DFT-r2SCAN run on cubic dimagnesium silicide, neutral Si on the Mg site, Mg-rich environment, 24 atoms per supercell finished: E_form = 2.49 eV
DFT-PBEsol run on wurtzite mercury(II) telluride [P6₃mc, #186], neutral Te vacancy, Hg-rich environment, 36 atoms per supercell finished: E_form = 1.76 eV
SevenNet-0+D3(BJ) (machine-learned potential) run on orthorhombic dicadmium stannate, neutral Cd vacancy, relative to the pure elements, supercell of 28 atoms finished: E_form = 4.25 eV
SevenNet-0 (machine-learned potential) run on Ga₂Al₅P₂As₅ [Cm, #8], neutral As vacancy (site 1 of 5), relative to the pure elements, supercell of 42 atoms finished: E_form = 3.41 eV
r²SCAN+rVV10 run on W₃MoSe₄Te₄ [Pm, #6], neutral Mo on the W site (next to 2 Se, 4 Te and 2 W), relative to the pure elements, supercell of 24 atoms finished: E_form = -0.51 eV
PET-OMat-S (machine-learned potential) run on ordered PtS₀.₅Se₁.₅ [Cm, #8], neutral S vacancy, relative to the pure elements, supercell of 36 atoms (remark: doubtful: it includes the strain energy of another functional's geometry) finished: E_form = 1.55 eV
PET-OMat-S+D3(BJ) (machine-learned potential) run on Ga4As3Sb [Amm2], neutral As vacancy (site 1 of 2), 32-atom cell, from the pure elements finished: E_form = 2.38 eV
MACE-MPA-0 (machine-learned potential) run on Hf₂NP [R3̄m, #166], neutral Hf vacancy, relative to the pure elements, supercell of 28 atoms finished: E_form = 2.45 eV
PET-OMAD-S (machine-learned potential) run on YC₆ [P6₃/mmc, #194], neutral Y vacancy, C-rich environment, 42 atoms per supercell finished: E_form = 0.03 eV
DFT-r2SCAN run on O3-sodium chromium oxide, neutral Cr vacancy, relative to the pure elements, supercell of 28 atoms (remark: not the ground state; doubtful) finished: E_form = 5.64 eV
MACE-MPA-0 (machine-learned potential) run on Pt₂S₂SeTe [Pm, #6], neutral Te self-interstitial, relative to the pure elements, supercell of 24 atoms (remark: doubtful: it includes the strain energy of another functional's geometry) finished: E_form = 3.56 eV
PBE+D3(BJ) run on Na₂HgO₂ [I4/mmm, #139], neutral F at an interstitial site, relative to the pure elements, supercell of 25 atoms (remark: doubtful: it includes the strain energy of another functional's geometry) finished: E_form = -2.08 eV
LAK run on ordered In₀.₇₅Al₀.₂₅As [R3m, #160], neutral As on the In site (site 3 of 3), relative to the pure elements, supercell of 32 atoms (remark: doubtful: it includes the strain energy of another functional's geometry) finished: E_form = 2.17 eV
SevenNet-l3i5+D3(BJ) (machine-learned potential) run on 2H-aluminum monophosphide, neutral F at an interstitial site, Al-rich environment, 36 atoms per supercell finished: E_form = -2.85 eV
DFT-PBE run on Zr4Al2CN [P-3m1], neutral N vacancy, 32-atom cell, from the pure elements (remark: doubtful: it includes the strain energy of another functional's geometry) finished: E_form = 4.93 eV
DFT-PBE run on Ga4Al3Sb7 [Cm], neutral Sb vacancy (site 5 of 7), 42-atom cell, from the pure elements (remark: doubtful: it includes the strain energy of another functional's geometry) finished: E_form = 2.15 eV
DFT-PBE run on Hf₂Si (dihafnium silicide) [I4/mcm, #140], neutral H at an interstitial site, Si-rich environment, 24 atoms per supercell (remark: doubtful: it includes the strain energy of another functional's geometry) finished: E_form = -0.77 eV
PET-OMAD-S (machine-learned potential) run on Ge₅Si₂C [P3m1, #156], neutral C on the Si site (next to 4 Ge), -0.5% biaxial strain in the (0001) plane of the ordered structure, 32-atom supercell, referenced to the pure elements finished: E_form = 1.58 eV
DFT-r2SCAN run on HfTiSi₃Ge [Cm, #8], neutral Si vacancy (next to 1 Ge, 1 Si and 4 Ti), relative to the pure elements, supercell of 24 atoms finished: E_form = 0.50 eV
SevenNet-0 (machine-learned potential) run on B1 zirconium(IV) carbide, neutral N at an interstitial site, C-rich environment, 32 atoms per supercell finished: E_form = 2.12 eV
PET-OMat-S (machine-learned potential) run on rock-salt ScN [Fm-3m], neutral Sc vacancy, 32-atom cell, Sc-rich finished: E_form = 8.93 eV
DFT-PBEsol run on Sn₂GeSiO₈ [P2, #3], neutral Ge on the Si site, relative to the pure elements, supercell of 48 atoms finished: E_form = 2.95 eV
DFT-PBEsol run on Sc₂Ga₂AlN₅ [R3̄m, #166], neutral Ga on the Al site, relative to the pure elements, supercell of 40 atoms finished: E_form = 2.30 eV
PET-OMat-S (machine-learned potential) run on GaScO₃ [R32, #155], neutral Ga vacancy, relative to the pure elements, supercell of 40 atoms finished: E_form = 8.51 eV